Computed values

According to HSE06, In4TeSe2S (P3m1) has a calculated minimum direct band gap of 1.040 eV.

At the r²SCAN level, Hf5C4N (R-3m) shows an average volume per atom of 12.3 Å^3/atom.

At the MACE-MPA-0 (machine-learned potential) level, PbZrO3 (P4mm) (-0.75% biaxial strain in the (001) plane) (remark: without LO-TO splitting) shows a highest optical phonon frequency at Γ of 557 cm⁻¹.

At the PET-MAD-S 1.6+D3(BJ) (machine-learned potential) level, a free-standing 2D crystal of In2PBr (+2.4% biaxial strain in its plane) shows a strain energy E_s of 9.064 meV/atom and an average in-plane stress σ_2D (+ tensile, − compressive) of 2.190 N/m.

At the PBE level, Nb shows a density ρ of 8.517 g/cm³, a mean NN distance of 2.866 Å, a cell parameter a of 3.309 Å and an average distance from the Nb site to its 8 nearest neighbors of 2.866 Å. Experiment gives Nb (Im-3m) a density of 8.57 g/cm³ (at STP) and a = 3.3 Å (bcc, 293 K).

According to RPBE, PbMoS4 (Cmmm) has a DOS within ~0.2 eV of E_F of 0.497 states/eV per atom, a spin polarization P close to the Fermi level of 19.88 % and a maximum spin magnetic moment on a single atom of 0.380 μB.

According to mBJ, Sn3SSeTe (C2) has a calculated band gap of 0.00 eV.

At the LAK level, Sc2MoN2O2 (P-6m2) shows a DOS within ~0.2 eV of E_F of 0.427 states/eV per atom.